Calculated properties

r2SCAN on r2SCAN+rVV10 geometries gives a Cl atom (bonded to W, and to Ti of the surface; one of 4 alike) of intact adsorbed WCl5 on clean C54-TiSi2(001) (at a coverage of 0.64/nm²) (remark: the thin slab distorts; the surface is metastable, as it has a lower form; at best metastable, as a reacted form is lower) a ground-state q_Bader(Cl) of -0.62 e, a Q_Bader of Cl (final state, incl. core-hole charge) of -0.04 e, an extra electrons in the adsorbate's Bader volumes with the core hole relative to the ground state (overestimate of charge transfer) of 0.58 and a spread of initial-state Cl 2p3/2 binding-energy shifts over like sites (maximum minus minimum) of 0.12 eV.